We ran BEEF-vdW on a neutral platinum vacancy (VPt) in tetragonal FePtNi₂ intermetallic (P4/mmm) (supercell of 32 atoms) and found that its D(E) averaged from about 0.4 eV below to about 0.4 eV above E_F is 0.904 states/eV per atom, its spin polarization near E_F is -59.57 %, its net spin magnetic moment per cell is 37.63 μ_B and its highest spin magnetic moment among all atomic sites is 3.051 μ_B.